| Formula | Symmetry | Theory | Remark | Result |
|---|---|---|---|---|
| La3CuAu2 | Cmmm, orthorhombic | DFT-r2SCAN | - | bulk modulus 65 GPa |
| CaLaMg4 | F-43m, cubic | DFT-r2SCAN | metallic, and in good metals electrons carry most of the heat | bulk over shear modulus 1.54; longitudinal sound speed 4.88 km/s; transverse sound speed 2.88 km/s; mean sound speed 3.19 km/s; Debye temperature 312 K; minimum lattice thermal conductivity 0.64 W/(m K) |
| Y4Ge7 | C2221, orthorhombic | DFT-r2SCAN | - | mean Bader charge (Y) 1.63 e; mean Bader charge (Ge) -0.93 e |
| Ba2MgAg4Ga3 | P-4m2, tetragonal | DFT-r2SCAN | - | states at the Fermi level 0.69 per eV per atom |